DFT results

We ran HSE on Na2PdIrF8 (P-1) and found that its computed least direct gap is 2.27 eV.